First-principles data

According to r²SCAN, Sc2AsSe [No. 166] has a volume per atom of 20.5 A^3/atom.